HCl adsorbed on TiN(111), with a full layer of O in the places of the next N, and H on one O in three, coverage 1.08 per nm², intact; RPA@PBEsol//r²SCAN+rVV10 (remark: not checked against measurements; an idealized termination); adsorption energy (negative if bound): -0.34 eV
heavily doped InGaZnO4 (R3m) in which 3.1×10²¹ titanium atoms per cm³ replace 25% of the indium atoms, gallium and zinc occupying different crystal layers, neutral dopant superlattice, r2SCAN cell parameters of the undoped host, SOC excluded; TASK on r²SCAN geometries (remark: not checked against measurements; dopant states pin the Fermi level, so the carrier count is an estimate); Fermi level above the conduction band edge: 0.377 eV
aqueous ligand exchange reaction [GeF5(OH)]²⁻ + HF → [GeF6]²⁻ + H2O; r²SCAN-D4/SMD//B3LYP-D4 with no outer waters (remark: not checked against measurements, and ωB97M-V/SMD's mean absolute error on binding constants is 8.1 log units); log10 of the equilibrium constant at 25 °C: 8.9
Mo(110) with 0.9 F/nm² on the terrace, etch step *MoO + *F → MoOF(g) (the Mo is an adatom, and takes F from the terrace), A = 1.12 nm² per surface cell; RPBE//r²SCAN+rVV10 (remark: not checked against measurements); reaction energy (to the adsorbed products, before desorption): -0.44 eV; reaction energy (to the adsorbed product in its lowest form found): -0.75 eV
amorphous SiO2 with 4.1 OH per nm², N atom (in C3H10N, which has no bond to the surface; bonded to 2 H and 2 C; donating 2 H bonds to O) of reacted HNEtMe (turned into C3H10N (with H from the slab, with no bond to the surface)), coverage 0.69 per nm²; PBEsol ΔSCF on r²SCAN+rVV10 geometries (remark: its lab check passed, but had no case like this; one small patch, and a learned potential made the glass; the surface is metastable, as it has a lower form; other products may be lower); core-level N 1s binding energy (from the vacuum level of the adsorbate-free surface, calibrated to one measured line): 406.80 eV
the reaction CH3N* → CH2N* + H* on Ni/Si-terminated NiSi(111); harmonic transition-state theory on RPBE//rev-vdW-DF2; log10 of the forward rate constant in s⁻¹ (200 °C): 1.9; log10 of the forward rate constant in s⁻¹ (300 °C): 3.7; log10 of the forward rate constant in s⁻¹ (400 °C): 5.0; log10 of the backward rate constant in s⁻¹ (300 °C, per site at unit coverages): 2.4
bare RuAl(110), F atom (bonded to Si, and to Ru of the surface) of intact adsorbed SiF4, coverage 1.00 per nm²; r²SCAN ΔSCF on r²SCAN+rVV10 geometries (remark: not checked against measurements; partly dissociated, with a bond stretched by over 18%; at best metastable, as a reacted form is lower); core-level F 1s binding-energy shift (relative to F bonded to Si in gaseous SiF4, after adding the adsorbate-free surface's work function): -4.45 eV; initial-state part of the F 1s shift (relative to F bonded to Si in gaseous SiF4, after adding the adsorbate-free surface's work function): -0.96 eV; final-state (screening) part of the F 1s shift (relative to F bonded to Si in gaseous SiF4, after adding the adsorbate-free surface's work function): -3.49 eV
β-Ga2O3 in C2/m, point defect Cu_Ga, octahedral Ga site, neutral, 2 unpaired electrons, averaged over directions; r²SCAN + T-matrix and Boltzmann transport (remark: this method missed its lab check; leaves out scattering by the defect's spin or reorientation); threshold defect concentration (lowering the lattice thermal conductivity at 300 K by 10%): 4.9e+20 cm⁻³
gas-phase reaction MoO2Cl2 → MoO2Cl + Cl; CCSD(T)//PBE0-D3(BJ); reaction enthalpy at 298 K: 402.4 kJ/mol
gas-phase electron-impact dissociative ionization (SiF3)2O + e⁻ → F⁺ + SiF3OSiF2 + 2e⁻, parent molecule: hexafluorodisiloxane; CCSD(T)//ωB97X-D3(BJ) (remark: not checked against measurements); thermochemical threshold energy at 0 K: 24.42 eV
hexagonal Ru in P6_3/mmc, O–vacancy complex; r2SCAN meta-GGA (remark: not checked against measurements); log10 of the vacancies per host atom needed to trap half of the O (100 °C): -35.1; log10 of the vacancies per host atom needed to trap half of the O (400 °C): -19.6; log10 of the vacancies per host atom needed to trap half of the O (800 °C): -12.5
D022 Al3Hf(112) with one adsorbed H atom per cell, 116 Å² surface cell; PBEsol + Boltzmann transport (remark: the same calculation in r2SCAN missed its lab check on pure metals); diffuseness 1 - p of electron scattering (share of drift momentum lost, 0 if specular): 0.801; added resistivity times thickness per surface of a thick film (averaged over current directions): 21.17 μΩ cm nm; added resistivity times thickness per surface of a thick film (current along [11-1]): 24.70 μΩ cm nm; added resistivity times thickness per surface of a thick film (current along [1-10]): 17.62 μΩ cm nm; diffuse-scattering cross-section per defect: 10.2 Å²; rise in resistivity times thickness over the clean surface's, scaled to one defect per nm²: 2.70 μΩ cm nm
InGaZnO4 (amorphous, low density, 4.75 g/cm³), O atom (neighbours Ga at 1.84 Å (which has 4 O), In at 2.17 Å (5 O), In at 2.27 Å (4 O); 3.09 Å from the defect) at an O vacancy (charge +1; the missing O was bonded to 3 In and 1 Ga; nearest metals In at 2.0 Å, In at 2.3 Å, In at 2.5 Å, Ga at 2.7 Å and Zn at 3.5 Å); LAK on r²SCAN geometries (remark: not checked against measurements; a learned potential made the glass; this form is never the stable one in HSE06); isotropic ¹⁷O hyperfine coupling: -90.0 MHz; principal ¹⁷O hyperfine value (smallest in size): -80.0 MHz; principal ¹⁷O hyperfine value (middle in size): -81.0 MHz; principal ¹⁷O hyperfine value (largest in size): -110 MHz
Ge dangling-bond defect of the Ge_2O≡Ge type near the interface of HfO2 on Ge(001), 0.4 Å into the Ge from interface 2, the lower (001) face of Ge against HfO2, total charge +1, reaction: Ge-H + H on an anion → bare Ge + H2; HSE06 + transition-state theory with a kT/h prefactor (remark: one path at one site in one model; the bonds that change differ from those named; may include a change elsewhere in the stack; not checked against measurements); log10 of the zero-point-corrected forward rate per second (at 125 °C): -15.6; log10 of the zero-point-corrected forward rate per second (at 400 °C): -3.7
β-Si3N4(0001) with 6.0 NH2 and 6.0 NH per nm², surface N atom (bonded to H and Si, and to Si of the adsorbate; donating an H bond to N; level with the adsorbate-free surface's top heavy atom) beside the adsorbed product of the step N-SiCl3* + NH3 → N-SiCl2(NH2)* + HCl (earlier: SiCl4 binds at N-H and loses Cl as HCl), coverage 0.67 per nm²; r²SCAN+rVV10 (remark: the product may have lower forms); bond length N-H: 1.03 Å; bond length N-Si: 1.73 Å; bond length N-Si (to the adsorbate): 1.68 Å; hydrogen-bond length from H to its acceptor (donated to N): 1.89 Å
gas-phase reaction LaCl2(NH2) → LaCl2 + NH2; a collision-limit estimate on CCSD(T)//PBE0-D3(BJ) (remark: not checked against measurements); log10 of an upper bound on the high-pressure rate constant in s⁻¹ (200 °C): -27.7; log10 of an upper bound on the high-pressure rate constant in s⁻¹ (300 °C): -19.8; log10 of an upper bound on the high-pressure rate constant in s⁻¹ (400 °C): -14.3
Si-Si bond-breaking attack of HF2⁻(aq) on the Si(OH)2F-SiH3 cluster model of silicon, extra explicit waters: 3, etchant: 1 M, mechanism: associative; DLPNO-CCSD(T)/CBS//B3LYP-D4 plus ωB97M-V/SMD solvation (remark: this method missed its lab check); Gibbs energy of the reactant complex relative to the separated reactants (25 °C): 13.0 kJ/mol; Gibbs energy of the first transition state relative to the separated reactants (Si-F forms, 25 °C): 29.5 kJ/mol; Gibbs energy of the first intermediate relative to the separated reactants (adduct, 25 °C): 13.2 kJ/mol; Gibbs energy of the second transition state relative to the separated reactants (Si-Si breaks, 25 °C): 68.8 kJ/mol; Gibbs energy of the second intermediate relative to the separated reactants (with the bond broken and a new group on the center, 25 °C): 41.6 kJ/mol; Gibbs energy of the product complex relative to the separated reactants (25 °C): -128.9 kJ/mol
neutral Cl atom interacting with a neutral Xe atom in vacuum, most stable electronic state found, E = 0 for the dissociated atoms; scalar-relativistic MP2 (remark: not checked against measurements); interaction energy (2.6 Å apart): 0.260 eV; interaction energy (2.8 Å apart): 0.078 eV
clean Ta(110), reaction aniline → NHPh* + H* (by N-H scission), slab cell with a surface area of 1.23 nm²; r²SCAN+rVV10; Bader charge of the reacting N atom at the transition state: -1.19 e; Bader charge of the reacting H atom at the transition state: -0.06 e
hexagonal ZnO (P63mc) with I substituting for 6.25% of the O atoms (2.6×10²¹ cm⁻³), periodically repeated neutral dopants, lattice constants fixed at the undoped r2SCAN values, no SOC; TASK on r²SCAN geometries (remark: not checked against measurements); shift on doping of the lowest level into which the valence band edge splits: -0.175 eV; spectral weight of the lowest level into which the valence band edge splits: 13 %; shift on doping of the second-lowest level into which the valence band edge splits: 0.119 eV; spectral weight of the second-lowest level into which the valence band edge splits: 65 %
aqueous Si-N scission with HF as the etching species (Si(OH)3-NHCH3 cluster for SiCN), extra explicit waters: 3, etchant: 1 M, mechanism: associative; ωB97M-V/SMD//B3LYP-D4 (remark: this method missed its lab check; ωB97M-V's Si-N barriers are far below those from measured etch rates); Gibbs energy barrier at 25 °C (largest rise from the reactants or any minimum reached first): 21.0 kJ/mol; log10 of the Eyring rate per bond in s⁻¹ (25 °C, 1 mol/L of etchant): 9.1
gaseous carbon tetrachloride (CCl4), C atom (bonded to 4 Cl), free molecule; r²SCAN on r²SCAN+rVV10 geometries; Bader charge of C (ground state): 0.54 e; Bader charge of C (with the core hole, counting its charge): -0.21 e
fcc Ag, migration of the Cu_Ag–V_Ag pair, path: the lowest for long-range travel; DFT (PBEsol) (remark: a rival form or path lies close; this method missed its lab check); migration volume (positive if pressure raises the barrier): 3.0 Å³; slope of the migration barrier with tensile biaxial strain in the (111) plane (minimum over orientations): -35 meV/%; slope of the migration barrier with tensile biaxial strain in the (111) plane (maximum over orientations): -16 meV/%; slope of the migration barrier with tensile strain under uniaxial stress along [100] (minimum over orientations): -44 meV/%; slope of the migration barrier with tensile strain under uniaxial stress along [100] (maximum over orientations): 17 meV/%
free-standing TiO2(101) thin film (rutile, P42/mnm, 6 cation layers), 2 by 1 cell, each surface having taken up 5 HF for every 50 Å²; r²SCAN+rVV10 (remark: not checked against measurements); surface energy (mean of both faces, relative to the crystal and free HF at 0 K): -1.1 J/m²; energy change from the bare film (per HF taken up, negative if favorable): -1.621 eV
*Co(CH2CHCH2)(CO)3 → *Co(CH2CHCH2)(CO)2 + *CO on the Si-terminated (111) facet of CoSi2; rev-vdW-DF2; Co-C distance in the transition state (breaking bond): 1.98 Å; magnitude of the transition state's imaginary frequency (rigid slab): 118 cm-1; net Bader charge on the adsorbate in the transition state: -0.49 e; zero-point correction to the forward barrier: -0.03 eV
orthorhombic CuS2 in Pnnm, DFT-r2SCAN optimised structure, c0 < a0 < b0; HSE06 hybrid DFT; ballistic conductance per area (across the (001) plane): 0.584 ×10¹⁵ S/m²; ballistic conductance per area (across the (100) plane): 0.710 ×10¹⁵ S/m²; ballistic conductance per area (across the (010) plane): 0.491 ×10¹⁵ S/m²; ballistic conductance per area (across the (110) plane): 0.663 ×10¹⁵ S/m²; ballistic conductance per area (across the (101) plane): 0.615 ×10¹⁵ S/m²; ballistic conductance per area (across the (011) plane): 0.586 ×10¹⁵ S/m²
gas-phase DEA reaction SnH(NH2)3 + e⁻ → Sn(NH2)3 + H⁻; ωB97M-V//ωB97X-D3(BJ) (remark: not checked against measurements); thermochemical threshold energy at 0 K: 2.22 eV
free-standing (0001) film of 4 cation layers cut from hexagonal (P-3m1) La2O3, indexed with a = 3.9 Å, b = 3.9 Å, c = 6.1 Å, (2×2) slab, each surface with 3 adsorbed H2O per 53 Å²; r²SCAN+rVV10 (remark: not checked against measurements; the film left that phase as it relaxed, and what it became depends on the search; the phase may yet survive in DFT; sensitive to the arrangement of H; the k-mesh can miss a band edge); ionisation energy (mean of both faces): 4.46 eV; electron affinity (mean of both faces): 0.80 eV; calculated band gap (counting any surface states): 3.7 eV
formation of cyclo[CCH(O)CH2CH2CCHCHCH]* and H* from cyclo[CCH(O)CH2CH2CCHCH2CH]* on the Rh(111) facet; harmonic transition-state theory on rev-vdW-DF2 (remark: this method missed its lab check on barriers); log10 of the forward rate constant in s⁻¹ (200 °C): 8.3; log10 of the forward rate constant in s⁻¹ (300 °C): 9.1; log10 of the forward rate constant in s⁻¹ (400 °C): 9.7; log10 of the backward rate constant in s⁻¹ (300 °C, per site at unit coverages): 2.2
reaction Co(tmeda)Cl2(g) + 6 SiHCl3(g) → CoSi(s) + tmeda(g) + 5 SiCl4(g) + 3 H2(g), tmeda: tetramethylethylenediamine; RPBE//rev-vdW-DF2 (remark: this method missed its lab check, putting depositions too far uphill); electronic reaction energy: -1.52 eV; reaction free energy with each gas at 1 bar (200 °C): -2.30 eV; reaction free energy with each gas at 1 bar (300 °C): -2.42 eV; reaction free energy with each gas at 1 bar (400 °C): -2.54 eV
gaseous HfMe3, name: trimethylhafnium; PBE0-D3(BJ)//ωB97X-D3(BJ) (remark: not checked against measurements); vertical ionization energy: 6.55 eV; adiabatic ionization energy: 6.17 eV; vertical electron affinity: 0.30 eV; adiabatic electron affinity: 0.38 eV; anion vertical detachment energy: 0.41 eV
an isolated pair of neutral B and Rb atoms, lowest electronic state found, head-on collision, by centre-of-mass energy; scalar-relativistic PBE0 (remark: not checked against measurements); distance of closest approach (at 1 eV): 1.905 Å; distance of closest approach (at 3 eV): 1.686 Å; distance of closest approach (at 10 eV): 1.366 Å; distance of closest approach (at 30 eV): 1.095 Å; distance of closest approach (at 100 eV): 0.817 Å; distance of closest approach (at 300 eV): 0.572 Å